Computed values

We ran RPBE//r²SCAN+rVV10 on OH-covered bixbyite-type In₂O₃(111) with 3.4 nm⁻² bridge-bonded OH, after one-for-one Cl-for-OH exchange of 2.3 OH nm⁻² (1.78 nm² surface cell) and found that its vacuum level offset between the modified and unmodified surfaces (modified minus unmodified), referenced to the bulk-like region of the slab is 1.26 eV. We ran rev-vdW-DF2//r²SCAN+rVV10 on restructured hydroxylated hexagonal La₂O₃(0001) carrying OH, following ligand exchange of 0.8 OH nm⁻² for F (1.20 nm² surface cell) and found that its vacuum level offset between the modified and unmodified surfaces (modified minus unmodified), referenced to the bulk-like region of the slab is 0.04 eV.